First-principles data

When Hf2VPd2Ni2As4 (Pm) is calculated with DFT-r2SCAN, the density of states within about 0.4 eV of the Fermi level is 0.350 states/eV per atom, the spin polarisation near the Fermi level is 31.36 % and the largest spin moment on one atom is 1.769 μB. We ran EV93 on Sc2CoAl3(10-10) surface (P63/mmc) (4.5-Å-thick slab) and found that its density of states within about 0.2 eV of the Fermi level is 1.077 states/eV per atom. When ordered InP0.25As0.75 (R-3m) is calculated with SG4 (remark: doubtful: it includes the strain energy of another functional's geometry), the energy of formation is -0.04 eV per atom. We ran DFT-r2SCAN on Pb5S2SeTe2(010) surface (C2/m) (8.7-Å-thick slab) and found that its electron affinity is 3.45 eV. We ran DFT-HSE06 on Zn substituting for Ge in CaPtGeSi2 (I4mm) (1 in 9) and found that its substitution energy is 0.46 eV. When Ir2CoAl4(0001) surface (R-3m) (6.6-Å-thick slab) is calculated with HISS+SOC (remark: doubtful), the work function is 4.49 eV. We ran DFT-r2SCAN on a nitrogen-for-oxygen substitution (N_O) (5-fold site) in SrTiO3 (strontium titanium oxide) (Imma) (16.7% N doping) and found that its lattice constant a is 5.542 Å, its lattice constant b is 7.925 Å, its lattice constant c is 5.554 Å, its mean distance from the doped site to its 2 nearest neighbours is 2.001 Å and its change in volume per atom is 2.329 %. When neutral tellurium on the mercury site (Te_Hg) (site 2 of 4) in Hg6SeTe5 (P2) (pure-element reservoirs, 24-atom supercell) is calculated with MACE-MPA-0+D3(BJ) (machine-learned potential), the defect formation energy is 0.47 eV. When a silver-for-strontium substitution (Ag_Sr) in perovskite strontium tin oxide (Pnma) (substituted fraction x = 1/8) is calculated with DFT-r2SCAN, the net spin moment of the cell is 1 μB and the largest spin moment on one atom is 0.368 μB. We ran r2SCAN+SOC on the neutral silicon vacancy (V_Si) (site 1 of 3) in La2Pd3AlSi4 (P-4m2) (pure-element reservoirs, 40-atom supercell) and found that its defect formation energy is 1.29 eV. We ran DFT-HSE06 on ordered Si3.5Ge2.5C (C2) (remark: doubtful: it includes the strain energy of another functional's geometry) and found that its energy of formation is 0.11 eV per atom. We ran r2SCAN+rVV10 on InAl4N2P3 (R3m) and found that its energy of formation is -0.63 eV per atom.